- GaAlN$_2$ (R3m), neutral gallium on the aluminum site, calculated in a cell of 28 atoms: r2SCAN mean outward displacement of first-shell atoms from the defect site 0.051 Å, maximum host-atom displacement 0.051 Å
- SnSi$_4$C$_5$ (Imm2), neutral vacant carbon site (next to 2 Si and 2 Sn), calculated in a cell of 30 atoms: PBE mean outward displacement of first-shell atoms from the defect site -0.032 Å, maximum host-atom displacement 0.207 Å